DFT results

HgSe₃ (C2), temperature: 600, bands: hse06, carriers: electrons, doping: 19 by r2SCAN's bands fitted to HSE06's (with spin-orbit coupling) => E_CBM − E_VBM of the bands used (HSE06+SOC) 1.71 eV
LaAsS (Pnma) by r2SCANh => computed minimum direct band gap 0.90 eV, calculated density 5.62 g/cm³, energy relative to competing phases -96 meV/atom
Al₂Mn₅VSi₁₀ (P2) by r2SCAN => K0 162 GPa
VCaO₃ (Pnma) by r2SCAN+U => calculated density 3.34 g/cm³, energy relative to competing phases -10 meV/atom [measured: VCaO3 (perovskite type, Pnma): density 4.291 g/cm³ (X-ray cell volume)]
Ti4ZnB6 (Cmmm) by r2SCAN => ρ(300 K) 19 μΩ-cm
Os₃Sc₃Ge₂B (Pnma) by r2SCAN => K0 167 GPa
brannerite-type V₂ZnO₆ (C2/m), gap: HSE06, wavelength: 193, period: 100, width: 30, height: 150 by r2SCAN with the gap of HSE06, with independent particles => film refractive index at 193 nm 2.07, extinction coefficient κ of the film at a wavelength of 193 nm 1.24
VSbO₅ (P2₁/c), gap: HSE06, wavelength: 270, period: 100, width: 30, height: 150 by r2SCAN with the gap of HSE06, with independent particles => film refractive index at 270 nm 2.97, extinction coefficient κ of the film at a wavelength of 270 nm 1.46